{"formula": "the gas-phase reaction Zr(NMe2)4(PMe3) → Zr(NMe2)4 + PMe3", "xc": "PBE0-D3(BJ)", "interatomic distance from zirconium to the phosphorus atom of the leaving ligand in the reactant [angstrom]": 2.940, "total Wiberg-Mayer bond index to the leaving ligand": 0.28, "relaxed force constant (1/compliance constant) of the scissile bond [N/m]": 42, "atoms-in-molecules (AIM) charge on the leaving ligand in the reactant [e]": 0.05, "electronic dissociation energy to unrelaxed fragments [kJ/mol]": 86}
{"formula": "gas-phase reaction ZrCl4(PMe3) → ZrCl4 + PMe3", "xc": "PBE0-D3(BJ)", "interatomic distance from zirconium to the phosphorus atom of the leaving ligand in the reactant [angstrom]": 2.791, "total Wiberg-Mayer bond index to the leaving ligand": 0.42, "relaxed force constant (1/compliance constant) of the scissile bond [N/m]": 83, "atoms-in-molecules (AIM) charge on the leaving ligand in the reactant [e]": 0.15, "electronic dissociation energy to unrelaxed fragments [kJ/mol]": 146}